Computed values

HCOOH* dissociation into HCO* and OH* on Mo(110) with 4.5 preadsorbed N(CH3)2 per nm², slab cell with a surface area of 1.12 nm²; harmonic transition-state theory on rev-vdW-DF2 (remark: this method missed its lab check on clean surfaces' barriers; the layer rearranges into a higher form than its reference, and a lower one may exist; any barrier to entering the layer is left out); base-10 logarithm of the reaction probability per incident gas molecule at 300 °C, if not blocked by the layer -0.5
the reaction AlH3(N(CH3)3)* → AlH2(N(CH3)3)* + H* on Al-terminated γ-TiAl(110) precovered with 3.7 N(CH3)2 per nm², 1.37 nm² cell; harmonic transition-state theory on rev-vdW-DF2 (remark: this method missed its lab check on clean surfaces' barriers; the layer rearranges into a higher form than its reference, and a lower one may exist; may be too fast, as any rise to the separated fragments isn't counted); base-10 logarithm of the reaction probability per incident gas molecule at 300 °C, if not blocked by the layer 0.0
the reaction RuCl2(CO)3* → RuCl2(CO)2* + CO* on Ru/Si-terminated CsCl-type RuSi(110) precovered with 14.4 Si per nm², 0.97 nm² cell; harmonic transition-state theory on optB88-vdW//rev-vdW-DF2 (remark: the same calculation in rev-vdW-DF2 missed its lab check on clean surfaces' barriers; the barrier may be too high, as the path starts above the reactants' lowest state; only an estimate, as no saddle converged; may be too fast, as any rise to the separated fragments isn't counted); log10 γ at 300 °C, γ = reaction probability per gas-surface collision 0.0
elementary step Si2H6* → SiH3SiH2* + H* on tetragonal MoSi2(112) (Si termination) with CO pre-adsorbed at 9.7 per nm², slab cell with a surface area of 1.24 nm²; harmonic transition-state theory on optB88-vdW//rev-vdW-DF2 (remark: the same calculation in rev-vdW-DF2 missed its lab check on clean surfaces' barriers; the layer has a lower arrangement that the search missed; the surface itself rearranges; the layer rearranges into a higher form than its reference, and a lower one may exist; may include a further rebuilding of the surface; a lower path may have been missed; any barrier to entering the layer is left out); base-10 logarithm of the reaction probability per incident gas molecule at 300 °C, if not blocked by the layer -21.5
Ir(CH2CHCH2)(CO)3* dissociation into Ir(CH2CHCH2)(CO)2* and CO* on Ir(211) with 2.2 preadsorbed CH2CHCH2 per nm², slab cell with a surface area of 1.82 nm²; harmonic transition-state theory on r2SCAN+rVV10//rev-vdW-DF2 (remark: the same calculation in rev-vdW-DF2 missed its lab check on clean surfaces' barriers; may be too fast, as any rise to the separated fragments isn't counted); base-10 logarithm of the reaction probability per incident gas molecule at 300 °C, if not blocked by the layer 0.0
SiH2I2* → SiHI2* + H* over Ni-terminated δ-phase Ni2Si(100) (setting b < a < c) carrying 22.9 Ni atoms nm⁻², slab cell with a surface area of 1.05 nm²; harmonic transition-state theory on r2SCAN+rVV10//rev-vdW-DF2 (remark: the same calculation in rev-vdW-DF2 missed its lab check on clean surfaces' barriers; may include the slab's own magnetism; the saddle is mainly another motion than the bond's breaking; further bonds break past the saddle); log10 γ at 300 °C, γ = reaction probability per gas-surface collision 0.0
iodine loss from adsorbed SiH2I2 (SiH2I2* → SiH2I* + I*) on the Si-terminated C54-TiSi2(111) slab carrying 3.7 preadsorbed N(CH3)2/nm², slab cell with a surface area of 1.36 nm²; harmonic transition-state theory on rev-vdW-DF2 (remark: this method missed its lab check on clean surfaces' barriers; the layer rearranges into a higher form than its reference, and a lower one may exist; any barrier to entering the layer is left out); base-10 logarithm of the reaction probability per incident gas molecule at 300 °C, if not blocked by the layer -6.5
the reaction Ru(cymene)(tmm)* → Ru(cyclo[C(CH(CH3)2)CHCHC(CH2)CHCH])(tmm)* + H* on Ru(0001) precovered with 7.5 NH per nm², 1.59 nm² cell, cymene: p-cymene, tmm: trimethylenemethane; harmonic transition-state theory on optB88-vdW//rev-vdW-DF2 (remark: the same calculation in rev-vdW-DF2 missed its lab check on clean surfaces' barriers; the layer has a lower arrangement that the search missed; any barrier to entering the layer is left out; may be too fast, as any rise to the separated fragments isn't counted); base-10 logarithm of the reaction probability per incident gas molecule at 300 °C, if not blocked by the layer -3.7
reaction Rh(acac)(cod)* → Rh(cyclo[CH2CH2CHCHCH2CHCHCH])(acac)* + H* on Rh(111) precovered with 5.1 O per nm², 1.57 nm² cell, acac: acetylacetonate, cod: 1,5-cyclooctadiene; harmonic transition-state theory on RPBE//rev-vdW-DF2 (remark: any barrier to entering the layer is left out; may be too fast, as any rise to the separated fragments isn't counted); base-10 logarithm of the reaction probability per incident gas molecule at 300 °C, if not blocked by the layer -32.2
reaction AlCpI2* → AlCpI* + I* on Al/Co-terminated CoAl(110); harmonic transition-state theory on optB88-vdW//rev-vdW-DF2 (remark: the same calculation in rev-vdW-DF2 missed its lab check on barriers; close to its periodic image, so may depend on the cell's size); log10 γ at 300 °C, γ = reaction probability per gas-surface collision 0.0
the reaction Cu(hfac)(cod)* → Cu(CF3C(O)CC(CF3)O)(cod)* + H* on Al-terminated θ-CuAl2(001) precovered with 3.8 C2H5 per nm², 1.83 nm² cell, cod: 1,5-cyclooctadiene, hfac: hexafluoroacetylacetonate; harmonic transition-state theory on optB88-vdW//rev-vdW-DF2 (remark: the same calculation in rev-vdW-DF2 missed its lab check on clean surfaces' barriers; the surface itself rearranges; the layer rearranges into a higher form than its reference, and a lower one may exist; may be too fast, as any rise to the separated fragments isn't counted); base-10 logarithm of the reaction probability per incident gas molecule at 300 °C, if not blocked by the layer -3.5
reaction Sc(Me-amd)3* → Sc(Me-amd)2* + Me-amd* on Al/Sc-terminated Al3Sc(111) precovered with 6.9 CH3 per nm², 2.03 nm² cell, Me-amd: N,N'-dimethylacetamidinate; harmonic transition-state theory on RPBE//rev-vdW-DF2 (remark: the layer rearranges into a higher form than its reference, and a lower one may exist; no saddle, and the path may rise further; may be too fast, as any rise to the separated fragments isn't counted); base-10 logarithm of the reaction probability per incident gas molecule at 300 °C, if not blocked by the layer -50.2
reaction Co(CO)4* → Co(CO)3* + CO* on Co/Si-terminated CoSi(100) precovered with 2.6 N(CH3)2 per nm², slab cell with a surface area of 1.17 nm²; harmonic transition-state theory on r2SCAN+rVV10//rev-vdW-DF2 (remark: the same calculation in rev-vdW-DF2 missed its lab check on clean surfaces' barriers; the barrier may be too high, as the path starts above the reactants' lowest state; the saddle is mainly another motion than the bond's breaking; the slab's lower magnetic state isn't used; may be too fast, as any rise to the separated fragments isn't counted); base-10 logarithm of the reaction probability per incident gas molecule at 300 °C, if not blocked by the layer 0.0
reaction RuF5* → RuF4* + F* on Al-terminated RuAl(100) precovered with 4.7 C2H5 per nm², slab cell with a surface area of 1.07 nm²; harmonic transition-state theory on RPBE//rev-vdW-DF2 (remark: the layer rearranges into a higher form than its reference, and a lower one may exist; may be too fast, as any rise to the separated fragments isn't counted); base-10 logarithm of the reaction probability per incident gas molecule at 300 °C, if not blocked by the layer 0.0
reaction Pt(CH3)2(CO)2* → Pt(CH2)(CH3)(CO)2* + H* on Si-terminated PtSi(011) (axes b < a < c) precovered with 2.5 H per nm², slab cell with a surface area of 1.58 nm²; harmonic transition-state theory on optB88-vdW//rev-vdW-DF2 (remark: the same calculation in rev-vdW-DF2 missed its lab check on clean surfaces' barriers; may be too fast, as any rise to the separated fragments isn't counted); base-10 logarithm of the reaction probability per incident gas molecule at 300 °C, if not blocked by the layer -4.7
the reaction SiH3N(CH3)2* → SiH2N(CH3)2* + H* on Ni/Si-terminated NiSi(111) precovered with 1.9 Me-amd per nm², 1.54 nm² cell, Me-amd: N,N'-dimethylacetamidinate; harmonic transition-state theory on RPBE//rev-vdW-DF2 (remark: the layer rearranges into a higher form than its reference, and a lower one may exist; the search may have missed a lower arrangement of the layer; may be too fast, as any rise to the separated fragments isn't counted); base-10 logarithm of the reaction probability per incident gas molecule at 300 °C, if not blocked by the layer -12.6
reaction Si3H8* → SiH3SiH2* + SiH3* on Si-terminated NiSi2(111) whose surface already holds 5.2 CH2CHCH2 per nm², slab cell with a surface area of 1.15 nm²; harmonic transition-state theory on r2SCAN+rVV10//rev-vdW-DF2 (remark: the same calculation in rev-vdW-DF2 missed its lab check on clean surfaces' barriers; the layer has a lower arrangement that the search missed; the surface itself rearranges; the search may have missed a lower arrangement of the layer; no saddle, and the path may rise further); base-10 logarithm of the reaction probability per incident gas molecule at 300 °C, if not blocked by the layer -22.8
the reaction Co(CO)3(NO)* → Co(CO)2(NO)* + CO* on Si-terminated CoSi2(111) precovered with 8.1 H per nm², 1.12 nm² cell; harmonic transition-state theory on RPBE//rev-vdW-DF2 (remark: counts from the reactant's rearranged layer; the top may be too high, as its layer is in a higher form than the reactant's; any barrier to entering the layer is left out; may be too fast, as any rise to the separated fragments isn't counted); base-10 logarithm of the reaction probability per incident gas molecule at 300 °C, if not blocked by the layer -17.5